DFT results

According to r²SCAN, SnGe5 [P21/m] (+1.5% biaxial strain in the (001) plane) has a density of states within about 0.4 eV of the Fermi energy of 0.054 states/eV per atom, a strain energy of 4.325 meV atom⁻¹ and a mean in-plane stress (negative in compression) of 2.042 GPa.
According to HSE06+D3(BJ), C12H12Cl4AuN2 [P-1, No. 2] has a density of states within about 0.4 eV of the Fermi energy of 0.088 states/eV per atom.
At the r²SCAN level, Co4Au5 [I4/mmm] (spins alternating (001) planes) shows a density of states within about 0.4 eV of the Fermi energy of 0.927 states/eV per atom and a largest on-site spin moment of 2.116 μ_B.
According to r²SCAN, Mn2PdAl3 [P4/mmm] (spins alternating (110) planes) has a density of states within about 0.4 eV of the Fermi energy of 0.482 states/eV per atom and a largest on-site spin moment of 2.872 μ_B.
According to GGA-PBEsol, Zn4InPbSi2As8 [Amm2] has a density of states within about 0.4 eV of the Fermi energy of 0.304 states/eV per atom.
At the rev-vdW-DF2 level, ScICl [P1, No. 1] (+1.5% biaxial (001) strain at constant perpendicular cell length) (remark: doubtful: the average over energy may be far from the value at the Fermi level itself, and can even change the other way) shows a density of states within about 0.4 eV of the Fermi energy of 0.736 states/eV per atom.
According to revTPSS, Sn6S5 [C2/m, No. 12] (uniaxial strain ε = +1.6% along [001]) has a density of states within about 0.4 eV of the Fermi energy of 0.283 states/eV per atom, a strain energy of 0.561 meV atom⁻¹ and a σ (uniaxial, tension positive) of 0.478 GPa.
According to BEEF-vdW, Ta3Au3Zn3Al2Ga [P-1] has a density of states within about 0.4 eV of the Fermi energy of 0.407 states/eV per atom.
According to HSE, Ni14CoFe [Amm2, No. 38] has a density of states within about 0.4 eV of the Fermi energy of 0.256 states/eV per atom, a spin polarisation of the electronic states near the Fermi level of -4.16 % and a largest on-site spin moment of 3.340 μ_B.
According to optB88-vdW, Sc5YSiSe3S2 [Cm, No. 8] has a density of states within about 0.4 eV of the Fermi energy of 0.471 states/eV per atom.
At the GGA-PBEsol level, Zn3Rh12Cr [P4/mmm, No. 123] (using the CrPt12Zn3 cell parameters) shows a density of states within about 0.4 eV of the Fermi energy of 1.231 states/eV per atom, a spin polarisation of the electronic states near the Fermi level of 6.75 % and a largest on-site spin moment of 1.645 μ_B.
According to LDA, Mo3TiSe2Te6 [P3m1, No. 156] has a density of states within about 0.4 eV of the Fermi energy of 0.282 states/eV per atom.
At the GGA-PBEsol level, Nb4Co5Ni3 [Pm] shows a density of states within about 0.4 eV of the Fermi energy of 1.422 states/eV per atom.
At the TM level, HfSc5N6 [C2/m, No. 12] (uniaxial strain ε = -1% along [100]) shows a density of states within about 0.4 eV of the Fermi energy of 0.123 states/eV per atom.
According to GGA-PBEsol, HfCu4GeO8 [C2/m, No. 12] has a density of states within about 0.4 eV of the Fermi energy of 0.616 states/eV per atom, a spin polarisation of the electronic states near the Fermi level of -30.10 % and a largest on-site spin moment of 0.708 μ_B.
At the OFR2 level, Ni9Fe2Cr [P4/mmm, No. 123] shows a density of states within about 0.4 eV of the Fermi energy of 0.904 states/eV per atom, a spin polarisation of the electronic states near the Fermi level of -15.85 % and a largest on-site spin moment of 2.979 μ_B.
According to HSE, In4Al2N5As [P3m1] has a density of states within about 0.4 eV of the Fermi energy of 0.094 states/eV per atom.
At the GGA-PBEsol level, Sb5GaP5As [Pmm2] (on the lattice of In5GaP5As) shows a density of states within about 0.4 eV of the Fermi energy of 0.496 states/eV per atom.
At the r²SCAN level, Co8Hf3Sc [R3m, No. 160] (remark: doubtful: a missing or small moment may come from starting with too little spin, or none) shows a density of states within about 0.4 eV of the Fermi energy of 1.249 states/eV per atom.
According to r2SCAN-L, RhPdIn2 [P4/mmm] (started as P4/mmm (form 1)) has a density of states within about 0.4 eV of the Fermi energy of 0.458 states/eV per atom.
According to r²SCAN, Nb3V3Ge2Si [P-62m, No. 189] (ferromagnetic (0001) sheets with alternating magnetization) has a density of states within about 0.4 eV of the Fermi energy of 0.816 states/eV per atom, a largest on-site spin moment of 0.933 μ_B and a total energy referenced to the ferromagnetically initialised calculation of 141.3 meV per V atom.
At the vdW-DF3-opt2 level, C8H7Cl4N2O2 [P2_1/m, No. 11] (under 3 GPa) shows a density of states within about 0.4 eV of the Fermi energy of 0.042 states/eV per atom.
At the LDA level, MnNi2As [P4/mmm] shows a density of states within about 0.4 eV of the Fermi energy of 0.695 states/eV per atom and a largest on-site spin moment of 2.628 μ_B.
According to HSE, Ni5Co6Ir [Cmmm, No. 65] (uniaxial strain ε = +3% along [001]) has a density of states within about 0.4 eV of the Fermi energy of 0.411 states/eV per atom, a spin polarisation of the electronic states near the Fermi level of -43.74 % and a largest on-site spin moment of 2.193 μ_B.